First-principles data

Compound & Symmetry & System & Theory & Remark & ¹⁷⁷Hf Fermi contact hyperfine interaction [MHz] & Dipolar ¹⁷⁷Hf hyperfine coupling constant T (A∥ = a_iso + 2T) [MHz] \\
\hline
monoclinic HfO2 & P2_1/c & N–Ca complex (NO–CaHf), charge -2, spin 1/2, on the O site with 4 Hf at a mean 2.20 Å, about C1 symmetry, nucleus: Hf with 6 O at 2.08 to 2.24 Å and 1 N at 2.19 Å, 2.19 Å from the atom with the most spin & r²SCAN on HSE06 geometries & the isotropic part lacks core polarization & -23.1 & -1.06 \\